DFT results

When an In atom (bonded to 5 O and 1 H; to 6 O without the defect; 2.23 Å from the defect) at an O vacancy holding one H (charge +1; as H on metal; the missing O was bonded to 2 In, 1 Ga and 1 Zn; nearest metals Ga at 2.0 Å, In at 2.3 Å, Zn at 2.3 Å, In at 2.4 Å and Zn at 3.3 Å) in amorphous form of InGaZnO<sub>4</sub> is calculated with HSE06 on r2SCAN geometries (remark: such values missed their lab check, which had only other elements; a learned potential made the glass), the ¹¹⁵In NMR quadrupolar coupling parameter C_Q is 159 MHz.